DFT results

PBEsol ΔSCF on r2SCAN geometries gives an Al atom (bonded to 4 O at 1.79 to 2.08 Å; 1.9 Å from the defect's centre; 2.9 Å into the amorphous Al2O3 from the electrode's outer plane) at an O vacancy (3.7 Å into the amorphous Al2O3 from the electrode's outer plane) in a stack of amorphous Al2O3 layer between (110)-oriented molybdenum electrodes with an additional 6.2 oxygen atoms per square nanometre (remark: atoms' shifts narrowly missed their lab check; one small model of the interface; the stack has a lower, rebuilt form; a final state screened by an electron from the metal, up to 1 eV under the poorly screened one; the oxide's binding energies are probably too high) a Fermi-level-referenced Al 2p binding energy (calibrated with one measured line) of 75.06 eV.